Sr3Ru2O9 (P-1, no. 2) was studied in DFT (r2SCAN) (remark: the magnetic order is undecided), where its net magnetic moment μ equals 0.00 μ_B/atom. Within DFT (r2SCAN), LiMg6ScO8 (P4/mmm, no. 123) is found to have a net magnetic moment μ of 0.00 μ_B/atom.